GaN [P63mc], recoiling Ga atom, wurtzite structure, bonded to 4 N, 192-atom cell at 0 K, kicked along [0.78 0.11 -0.89 -1], 52° from pointing at a bonded neighbour, on a line that passes 1.1 Å from the Ga atom 4.4 Å ahead
functional: r2SCAN molecular dynamics
remark: not checked against measurements; from the kinematics of one head-on collision with a free atom
minimum H ion energy to give the threshold recoil (for any lasting damage): 505 eV
minimum He ion energy to give the threshold recoil (for any lasting damage): 138 eV
minimum B ion energy to give the threshold recoil (for any lasting damage): 61.1 eV
minimum F ion energy to give the threshold recoil (for any lasting damage): 42.2 eV
minimum Ar ion energy to give the threshold recoil (for any lasting damage): 30.7 eV
minimum As ion energy to give the threshold recoil (for any lasting damage): 28.4 eV

InGaAs2, recoiling Ga atom, CuAu-ordered zinc blende structure, bonded to 4 As, 144-atom cell at 0 K, kicked about 3° off [111], 5° from pointing at a bonded neighbour, on a line that passes 0.2 Å from the As atom 2.5 Å ahead
functional: r2SCAN molecular dynamics
remark: not checked against measurements; from the kinematics of one head-on collision with a free atom
minimum H ion energy to give the threshold recoil (for any lasting damage): 222 eV
minimum He ion energy to give the threshold recoil (for any lasting damage): 60.9 eV
minimum B ion energy to give the threshold recoil (for any lasting damage): 26.9 eV
minimum F ion energy to give the threshold recoil (for any lasting damage): 18.6 eV
minimum Ar ion energy to give the threshold recoil (for any lasting damage): 13.5 eV
minimum As ion energy to give the threshold recoil (for any lasting damage): 12.5 eV

AlAs [F$\bar{4}$3m, cubic], recoil event initiated on the arsenic sublattice, bonded to 4 Al, 144-atom cell at 0 K, kicked along [0.75 0.4 1], 54° from pointing at a bonded neighbour, on a line that passes 1.4 Å from the As atom 3.8 Å ahead
functional: r2SCAN molecular dynamics
remark: not checked against measurements; from the kinematics of one head-on collision with a free atom
minimum H ion energy to give the threshold recoil (for any lasting damage): 313 eV
minimum He ion energy to give the threshold recoil (for any lasting damage): 85.2 eV
minimum B ion energy to give the threshold recoil (for any lasting damage): 37.2 eV
minimum F ion energy to give the threshold recoil (for any lasting damage): 25.4 eV
minimum Ar ion energy to give the threshold recoil (for any lasting damage): 18.1 eV
minimum As ion energy to give the threshold recoil (for any lasting damage): 16.4 eV